Calculated properties

PbAl2ZrO6 [P-3m1, No. 164], (10-10) face, 9.0 Å slab | r2SCAN | electron affinity: 2.61 eV
CaInO2Cl [C2/m, No. 12], (100) face, 5.4 Å slab | PBEsol | electron affinity: 4.99 eV
In3Ga2As5 [C2, No. 5], (100) face, 18.7 Å slab | r2SCAN | electron affinity: 3.65 eV
In3Al2P4Sb [R3m, No. 160], (11-20) face, 6.2 Å slab | r2SCAN | electron affinity: 4.68 eV